Computed values

With MACE-MPA-0 (machine-learned potential), we obtain for LuN3Sc2 in Immm, No. 71 (under uniaxial strain of +1.6% in the [001] direction) a lowest optical phonon at the zone centre (negative if imaginary) of 165.9 cm⁻¹.
Calculations on a sheet of Cu2WS4 with r²SCAN yield a lowest optical phonon at the zone centre (negative if imaginary) of 94.20 cm⁻¹.
With SevenNet-l3i5+D3(BJ) (machine-learned potential), we obtain for TiC3O8 in C2 a lowest optical phonon at the zone centre (negative if imaginary) of 128.8 cm⁻¹.
With GGA-PBEsol, we obtain for Ge2HfO8Si in P3m1, No. 156 a lowest optical phonon at the zone centre (negative if imaginary) of -132.1 cm⁻¹.
Calculations on 4H-germanium in P63/mmc, No. 194 (under biaxial strain of +2% in the (0001) plane) with GGA-PBEsol (remark: doubtful) yield a lowest optical phonon at the zone centre (negative if imaginary) of 45.87 cm⁻¹.
Calculations on Hf2NbO8Zr in Pmm2, No. 25 with MACE-MPA-0 (machine-learned potential) yield a lowest optical phonon at the zone centre (negative if imaginary) of -57.19 cm⁻¹.
Calculations on BaCs2S4Zr in P-3m1, No. 164 with PET-OMat-S (machine-learned potential) yield a lowest optical phonon at the zone centre (negative if imaginary) of 26.87 cm⁻¹.
With r²SCAN, we obtain for Au2Zr in I4/mmm, No. 139 a lowest optical phonon at the zone centre (negative if imaginary) of 99.32 cm⁻¹.